Crystal; Space group; Case; Theory; Remark; Highest phonon wavenumber at q = 0 (without LO–TO splitting) [cm-1]
CaMg; Pm-3m; on the lattice of CaZn; PBEsol; without LO-TO splitting; 278